First-principles data

crystalline Ag electrode on HfO$_{2}$, with 7 O/nm² at the interface
functional: r²SCAN
remark: a learned potential made the glass
workfunction of the detached gate metal: 5.325 eV
unrelaxed work of separation: 3.218 J/m2

largely disordered Cd3Pt on amorphous HfO2 with 4.5 O/nm² between them
functional: r²SCAN
remark: a learned potential made the glass
workfunction of the detached gate metal: 5.219 eV

crystalline NbC electrode on ZrO$_{2}$
functional: r²SCAN
remark: a learned potential made the glass
workfunction of the detached gate metal: 3.621 eV
unrelaxed work of separation: 1.992 J/m2

crystalline Cu electrode on HfSiO$_{4}$
functional: r²SCAN
remark: a learned potential made the glass
workfunction of the detached gate metal: 4.993 eV
unrelaxed work of separation: 0.363 J/m2